DFT results

r2SCAN+rVV10 predicts that HfO2:Sc,Ta (3.12 and 3.12 cat%, respectively) in the monoclinic P21/c phase (relaxed lattice parameters and positions (zero stress), one Hf30ScTaO64 SQS, no configurational averaging) has a Q_Bader(Sc), mean of 2.13 e, a Q_Bader(Hf), mean of 2.72 e, a Q_Bader(Ta), mean of 3.04 e and a Q_Bader(O), mean of -1.36 e.